At the LAK on r2SCAN geometries level, an O atom (bonded to 1 In and 3 Ga; 3.10 Å from the defect) at an O vacancy (charge 0; the missing O was bonded to 3 In and 1 Zn; nearest metals In at 1.4 Å, In at 2.0 Å, In at 2.7 Å, Zn at 2.7 Å and Ga at 3.1 Å) in amorphous InGaZnO4 (cooled at 3 K/ps) (remark: such values missed their lab check; a learned potential made the glass; it may ionize in a larger cell) shows a C_Q(¹⁷O) of 2.55 MHz. At the harmonic transition-state theory on r2SCAN+rVV10//rev-vdW-DF2 level, the reaction Al(N(CH3)2)I2* → Al(N(CH3)2)I* + I* on Al-terminated θ-CuAl2(001) (remark: the same calculation in rev-vdW-DF2 missed its lab check on barriers) shows a decadic logarithm of the forward rate coefficient in s⁻¹ at 200 °C of 10.2, a decadic logarithm of the forward rate coefficient in s⁻¹ at 300 °C of 10.6, a decadic logarithm of the forward rate coefficient in s⁻¹ at 400 °C of 10.9, a log10 of the site-normalized backward rate constant in s⁻¹ at unit coverages, 300 °C of 8.6 and a log10 of the reaction probability per incident gas molecule at 300 °C of 0.0. At the HSE06-D3(BJ)//r2SCAN+rVV10 level, the reaction O-H* + HfI4 → O-HfI3* + HI at a full inhibitor layer of acetylacetone (enol) (bound by Hacac + OH* → C5H7O2* + H2O; 3.3 per nm²) on amorphous HfO2 with 6.7 OH per nm² (1.19 nm² cell) (remark: not checked against measurements; a surface atom is drawn up, over an unknown barrier; an unconfirmed saddle; one patch of a glass that a learned potential made) shows a transition-state energy relative to the separated reactants of 0.31 eV, a surface reaction barrier starting from the adsorbed state of 1.13 eV and a shift of the transition-state energy by the inhibitor, inhibited less uninhibited surface, each at its best site of 2.92 eV. At the rev-vdW-DF2 level, a 5-atom Mo cluster on α-cristobalite SiO2(101) with 4.9 Si-CH3 per nm² (lowest form found, unreacted with the surface) (remark: the same calculation in r2SCAN+rVV10 missed its lab check) shows an excess energy per atom relative to the bulk metal of 3.29 eV and a per-atom atomisation energy of the adsorbed cluster into gas-phase atoms, leaving the clean slab of 3.47 eV. According to HSE06 on r2SCAN geometries, an In atom (bonded to 6 O at 2.08 to 2.30 Å) in amorphous In-Ga-Zn-O (In:Ga:Zn = 3:1:1) (defect-free, quenched sample 3) (remark: such values missed their lab check, which had only other elements; a learned potential made the glass) has a nuclear quadrupole interaction constant C_Q(¹¹⁵In) of -197 MHz. According to rev-vdW-DF2//r2SCAN+rVV10, tris(dimethylamino)(methyl)silane adsorbed on clean (111) facet of Cu (0.88 nm² cell) (remark: this method missed its lab check on desorption) has an E_ads of the molecule (negative = bound) of -0.60 eV. According to ωB97M-V//ωB97X-D3(BJ), the gas-phase dissociation AlMe2(OH2) → AlMe2 + H2O (remark: not checked against measurements) has a D_0 of 0.50 eV. According to r2SCAN on r2SCAN+rVV10 geometries, a surface W atom (bonded to H and 10 W; level with the adsorbate-free surface's top heavy atom; one of 2 alike) beside reacted SiH(NMe2)3 (split into C6H18N3Si (on W) and H (on W)) on bare W(110) (coverage 0.88 per nm²) (remark: other products may be lower) has a ground-state Bader charge of W of 0.09 e, an atoms-in-molecules (AIM) charge on W with the core vacancy present and its charge counted of -0.49 e and a highest minus lowest initial-state W 4f7/2 core-level shift (CLS) among like atoms of 0.06 eV. According to r2SCAN+rVV10, a Si atom (bonded to 3 H, and to 2 Mo of the surface) of intact adsorbed Si2H6 on Mo(110) surface with a 1/2 ML (2×1) oxygen overlayer in threefold sites (coverage 0.89 per nm²) (remark: partly dissociated, with a bond stretched by over 18%) has a shortest Si–H bond length of 1.49 Å, a length of the longest silicon–hydrogen bond of 1.66 Å, a shortest Si–Mo bond length to the surface of 2.59 Å, a maximum Si–Mo bond distance to the substrate of 2.63 Å and a height h above the top non-H atom of the adsorbate-free slab of 1.2 Å. At the LAK on r2SCAN geometries level, an O atom (bonded to 3 Ga; 2.42 Å from the defect) at interstitial H (charge +1; as a hydroxyl; nearest metals Ga at 2.5 Å, Ga at 2.6 Å, Ga at 2.9 Å, Ga at 3.0 Å and Ga at 3.3 Å) in amorphous-phase Ga2O3 (remark: such values missed their lab check; a learned potential made the glass) shows a C_Q(¹⁷O) of 4.86 MHz. According to RPBE//r2SCAN+rVV10, the reaction SiH2* → Si* + H2(g) (elimination from an adsorbed fragment; the group's H leaves with one of its own H atoms) bridging neighbouring atoms of two dimers in one row (Ge and Ge) on otherwise H-passivated Si(001)-2×1 surface with Ge as the topmost atomic layer (2.36 nm² cell) (remark: not checked against measurements) has an E_rxn to fully separated products of 0.94 eV, a reaction energy to the adsorbed products, before desorption of 0.95 eV and a desorption energy of the gas-phase product of -0.01 eV. According to scalar-relativistic Hartree-Fock, the Tl–Tl pair (neutral atoms, isolated) (lowest electronic state found, relative to the separate atoms) (remark: not checked against measurements) has a pair potential V(r) at r = 0.45 Å of 8462.2 eV, a pair potential V(r) at r = 0.5 Å of 5918.5 eV, a pair potential V(r) at r = 0.6 Å of 3156.8 eV, a pair potential V(r) at r = 0.7 Å of 1810.5 eV, a pair potential V(r) at r = 0.8 Å of 1079.2 eV and a pair potential V(r) at r = 0.9 Å of 665.4 eV.